GGA-PBEsol gives a (100) film of WCo2Ni (about 9 Å thick ({110} on the underlying tetragonal axes), with Pt for the outermost Co) a mean distance to the closest neighbouring atom of 2.492 Å, a thickness excluding van der Waals radii of 7.579 Å and a nearest-neighbour distance from a substitution site to the rest of the slab of 2.510 Å.
BLYP predicts that RbPtF6 (R-3m) has a DOS near EF (about ±0.4 eV) of 0.924 states/eV per atom.
GGA-PBEsol predicts that a (11-20) slab of Sr2PdGa3 (P-6m2) (8.7 Å film) has a DOS near EF (about ±0.2 eV) of 0.723 states/eV per atom.
r²SCAN predicts that Cl at the O position (Cl(O)) (3-fold site) in ZnIn2TiO6 (R3) (1 in 24) has a length of lattice vector a of 5.390 Å, a unit-cell parameter c of 14.75 Å, a mean dopant–nearest-neighbour distance of 2.434 Å and a ΔV/V (per-atom volumes) of 6.818 %.
GGA-PBEsol gives MgRh2Al (P4/mmm) a DOS near EF (about ±0.4 eV) of 0.321 states/eV per atom.
HISS predicts that a (010) slab of CaZrO3 (Cmcm) (20.7 Å film) has a calculated minimum direct band gap of 3.216 eV.
r²SCAN gives Li2MgBr4 (Cmmm) a calculated largest gap near EF of 5.414 eV and a calculated E_gap (HOMO-LUMO) of 5.414 eV.
BEEF-vdW gives MgNi2Cu3 (R-3m) a DOS near EF (about ±0.4 eV) of 0.639 states/eV per atom.